First-principles data

DFT-PBEsol gives Ir substituting for Ru in La2RuCo3 (P63/mmc) (1 in 6) a substitution energy of -0.92 eV. DFT-HSE06 gives Pd substituting for Ni (site 2 of 4) in RhCo5Ni4 (P1) (1 in 12) (remark: doubtful: the cell isn't fully relaxed) a substitution energy of -0.17 eV. DFT-r2SCAN predicts that Sr substituting for Y in BaYSe2F (P4/mmm) (1 in 8) (remark: doubtful) has a substitution energy of 2.59 eV. DFT (LDA) gives the point defect Si<sub>Ge</sub> (5-fold site) in LaNiGe<sub>3</sub> (I4mm, tetragonal) (1/15 substitution) (remark: doubtful: it includes the strain energy of another functional's geometry) a substitution energy of -0.05 eV. N12 gives Bi substituting for Sn (6-fold site) in SrSn2Te3 (Pmc21) (1 in 8) (remark: doubtful: it includes the strain energy of another functional's geometry) a substitution energy of 0.77 eV. DFT-PBEsol gives the point defect As<sub>N</sub> (site 4 of 8) in Y<sub>3</sub>Sc<sub>5</sub>N<sub>8</sub> (Cm, monoclinic) (1/16 substitution) a substitution energy of 4.01 eV. mBEEF predicts that the point defect Mn<sub>Nb</sub> in fergusonite yttrium niobate (C2/c, monoclinic) (1/4 substitution) (remark: doubtful: it includes the strain energy of another functional's geometry) has a substitution energy of 5.35 eV. DFT-HSE06 predicts that the point defect Ir<sub>Pt</sub> in L12 Pt<sub>3</sub>In (1/24 substitution) has a substitution energy of 0.92 eV. vdW-DF-C09 gives the point defect Al<sub>Zn</sub> in AgZn<sub>2</sub>MnS<sub>4</sub> (I-42m, tetragonal) (1/8 substitution) (remark: doubtful: it includes the strain energy of another functional's geometry) a substitution energy of -1.30 eV. SevenNet-l3i5 (machine-learned potential) predicts that Cd substituting for Ga in Sc2Cu3Ga (R-3m) (1 in 4) has a substitution energy of 0.95 eV. SevenNet-l3i5 (machine-learned potential) gives the point defect Si<sub>Al</sub> in Zr<sub>6</sub>RhAl<sub>2</sub> (P-62m, hexagonal) (1/6 substitution) a substitution energy of -1.11 eV. DFT-HSE06 gives the point defect Ga<sub>Ge</sub> (site 2 of 3) in La<sub>2</sub>PdAu<sub>3</sub>Ge<sub>4</sub> (P-4m2, tetragonal) (1/16 substitution) (remark: doubtful) a substitution energy of -0.51 eV. DFT (LDA) gives the point defect Hg<sub>Al</sub> in β-Mn-type Mo<sub>3</sub>Al<sub>2</sub>C (1/8 substitution) (remark: doubtful: it includes the strain energy of another functional's geometry) a substitution energy of 0.74 eV. DFT-r2SCAN gives the point defect Co<sub>Pd</sub> in Pd<sub>2</sub>In<sub>3</sub> (P-3m1, trigonal) (1/12 substitution) a substitution energy of 1.73 eV. r2SCAN+SOC predicts that the point defect In<sub>Au</sub> in Ca<sub>2</sub>AuCu<sub>3</sub>Ge<sub>4</sub> (P-4m2, tetragonal) (1/4 substitution) (remark: doubtful) has a substitution energy of 0.46 eV. DFT (LDA) gives the point defect Zn<sub>Cd</sub> (site 1 of 3) in ordered Cd<sub>0.375</sub>Hg<sub>0.625</sub>Se (Pm, monoclinic) (1/6 substitution) (remark: doubtful: it includes the strain energy of another functional's geometry) a substitution energy of -0.19 eV. rev-vdW-DF2 predicts that the point defect Au<sub>Cu</sub> in MgYCu<sub>4</sub> (F-43m, cubic) (1/16 substitution) (remark: doubtful: it includes the strain energy of another functional's geometry) has a substitution energy of -0.68 eV. PET-OMat-S (machine-learned potential) predicts that the point defect Cd<sub>Si</sub> in Nb<sub>3</sub>Si<sub>2</sub> (P4/mbm, tetragonal) (1/12 substitution) has a substitution energy of 2.59 eV. r2SCAN+rVV10 predicts that the point defect Ni<sub>Cu</sub> in AgCu<sub>4</sub>Bi (F-43m, cubic) (1/16 substitution) has a substitution energy of 0.22 eV. PET-OMat-S (machine-learned potential) gives the point defect Cu<sub>Zn</sub> (8-fold site) in Sr<sub>2</sub>Ag<sub>4</sub>Zn<sub>3</sub>In (C222, orthorhombic) (1/9 substitution) a substitution energy of 0.42 eV. SevenNet-0 (machine-learned potential) gives Mo substituting for Fe in FeSi (Pm-3m) (1 in 16) a substitution energy of 0.62 eV. DFT-HSE06 gives Ni substituting for Pd (4-fold site) in Pd3Te4 (I41/amd) (1 in 12) (remark: doubtful: it includes the strain energy of another functional's geometry) a substitution energy of 0.66 eV. DFT-r2SCAN predicts that the point defect Rh<sub>Sn</sub> in cassiterite (tin dioxide) (1/16 substitution) has a substitution energy of 3.40 eV. AM05 gives Ga substituting for Ge (next to 3 Hf and 6 Rh) in HfRhGe (P31m) (1 in 9) (remark: doubtful: it includes the strain energy of another functional's geometry) a substitution energy of 0.05 eV.